Simulation summary

When hexagonal palladium silicide (P-62m, hexagonal) (0.2 at.% excess Pd) is calculated with r2SCAN + dilute-defect thermodynamics (remark: this method missed its lab check on diffusion in compounds; a lower path may exist; the crystal distorts easily, so it may depend on the cell), the effective activation energy for diffusion along c via the Si antisite-vacancy pair at 300 °C (formation + migration) is 5.81 eV.